Computed values

With PBE, we obtain for the (10-11) surface of BaAuSi in P63/mmc a γ_surf of 0.67 J m⁻².

Calculations on YNi4Sn2 in P42/mnm with r2SCAN yield a V/N of 16.2 Å3/atom.

Calculations on intermetallic YPd5Al2 in I4/mmm with r2SCAN yield a V/N of 15.7 Å3/atom.

With r2SCAN, we obtain for Ru2GaGe (ruthenium gallium germanide) in P2_1 a net spin moment of 0.00 Bohr magnetons per atom.

With r2SCAN, we obtain for V3WB4 (vanadium tungsten boride) in Amm2 a V/N of 9.3 Å3/atom.

With r2SCAN, we obtain for a neutral O vacancy in SrBi2O6 in P-31m (O-rich) a formation enthalpy of 1.90 eV.

With r2SCAN+rVV10, we obtain for Pt3AuBi8 in R-3 a net spin moment of 0.00 Bohr magnetons per atom.

Calculations on NpSiTe in P2_1/m with r2SCAN (remark: the magnetic order is undecided) yield a largest atomic magnetic moment of 3.60 μ_B, a Js of 0.00 T, an abs((N_↑ − N_↓)/(N_↑ + N_↓)) at EF of 0.0 % and a min(E_non-FM) − EFM of -1 meV per magnetic atom.

With r2SCAN+rVV10, we obtain for the (001) surface of intermetallic NaTh4Ni4 in Pmmn (spin polarization neglected) a work function Φ of 2.88 eV.

Calculations on YOsSi in P4/nmm with r2SCAN yield a calculated density of 8.77 g/cm^3, a formation energy with respect to competing phases of 35 meV atom⁻¹, a cohesive energy Ec of 6.34 eV atom⁻¹ and an electronic density of states at the Fermi level N(EF) of 0.64 per eV per atom.

With an independent-particle absorption spectrum with spin-orbit coupling (PBE, with HSE06's shift), we obtain for KSiBO4 in P31c (gap: HSE06, wavelength: 193, thickness: 500) a computed absorption onset relative to the band gap with spin–orbit coupling of 1.56 eV, a spread of the absorption onset energy E_onset between polarisations (with SOC) of 0.01 eV, an α at 193 nm with spin–orbit interaction of 0.00 per μm, a maximum theoretical photovoltaic efficiency of a 500 nm thick absorber layer including spin-orbit coupling of 0.0 %, a refractive index at 193 nm including spin-orbit coupling of 1.73 and a double refraction at a wavelength of 193 nm with spin-orbit effects included of 0.001.

With r2SCAN+rVV10, we obtain for the (111) surface of LiAcTe2 in Fm-3m (another cut) a γ_surf of 0.45 J m⁻².

Calculations on the (10-14) surface of BaInSiH in R-3m with r2SCAN+rVV10 yield a γ_surf of 0.52 J m⁻².

With our DFT code (PBEsol), we obtain for Si: silicon with 1 B and 2 Zn added, and 1 Si removed, in charge state +1, structure e18ee6 a total energy change from the initial state of -2.23 eV.

With r2SCAN, we obtain for DyNiSb2 (dysprosium nickel antimonide) in P4/nmm a ΔEf of -0.76 eV atom⁻¹.

Calculations on IrTaO4 (iridium tantalum oxide) in P2_12_12 with r2SCAN yield a ΔEf of -2.05 eV atom⁻¹.

With a search for surface states (r2SCAN), we obtain for Ba2Mg4Bi3Sb (barium magnesium bismuth antimonide) in P3m1 a computed portion of the bandgap spanned by surface states of 0.00 eV, a computed in-gap extent of occupied surface states above the bulk VBM of 0.00 eV and a computed energy depth to which empty surface states extend into the bandgap of 0.00 eV.

Calculations on strontium pyroantimonate weberite with DD-r2SCANH with spin-orbit coupling yield an Eg^dir − Eg (DD-r2SCANH) of 0.33 eV.

Calculations on the palladium (111) surface capped with Ag3Pd (10000 Pa, 100 °C) with our DFT code (PBE) (remark: counted from water less hydrogen) yield a ΔE_O of 1.96 eV.

Calculations on Ba3BiBO3 in P6_3/mmc with r2SCAN+rVV10 yield a calculated density of 5.67 g/cm^3, a formation energy with respect to competing phases of -42 meV atom⁻¹ and a cohesive energy Ec of 5.54 eV atom⁻¹.

With r2SCAN, we obtain for intermetallic Yb2Th3 in P-3m1 a ΔEf of 0.03 eV atom⁻¹.

With PBE, we obtain for the (111) surface of intermetallic ZrW2 in Fd-3m a work function Φ of 3.10 eV.

Calculations on La2Be3Si (lanthanum beryllium silicide) in P6/mmm with r2SCAN yield a V/N of 20.3 Å3/atom.

With r2SCAN+rVV10, we obtain for In2ThI6 (indium thorium iodide) in P2_1/c a V/N of 42.4 Å3/atom.

With band alignment in G0W0 (on r2SCAN's bands), we obtain for the (01-12) surface of TlGaF6 (thallium gallium fluoride) in R-3 a quasiparticle ionisation energy (IE) from G_0W_0 of 12.83 eV and a depth of the G0W0 conduction band minimum below the vacuum level at the most stable surface of 6.31 eV.

Calculations on BaB4O7 (barium tetraborate) in P2_12_12 (ion: Cu, by: interstitial, directions: 1) with r2SCAN (on a learned potential's structures, which DFT didn't relax again where its forces were small, with any size correction from that potential's own relaxations) yield an activation energy for interstitial copper hopping of 0.91 eV.

With rev-vdW-DF2, we obtain for TlBaOBr in Pmmn a V/N of 28.4 Å3/atom.

Calculations on CuI alloyed with 30% CuBr, co-doped with 10^15.1 cm⁻³ Li and 10^15 cm⁻³ Cd and grown at 285 °C with an anion share of 1 with VASP (PBEsol with hybrid band edges) yield a log₁₀(p/cm⁻³) of 18.84, an EA − EV of 0.176 eV and a log₁₀ of the concentration of compensating charges in cm⁻³ of 17.87.

With r2SCAN, we obtain for MgRhSb (magnesium rhodium antimonide) in Pnma a ΔEf of -0.51 eV atom⁻¹.

Calculations on intermetallic Ta2NbBi in P4/mmm with r2SCAN+rVV10 yield a ΔEf of 0.02 eV atom⁻¹.

Calculations on K3ZnH5 (potassium zinc hydride) in I4/mcm with r2SCAN yield a calculated density of 2.01 g/cm^3, a formation energy with respect to competing phases of -1 meV atom⁻¹ and a cohesive energy Ec of 2.06 eV atom⁻¹.

Calculations on the HO-Si(O)(O)-Si-CH3 dimer structure at ε = +0.5% with VASP (PBE, half hole) yield a shift in 2p binding energy of the Si atom on the left of 2.80 eV and a ΔBE(Si 2p, right atom) of 0.53 eV.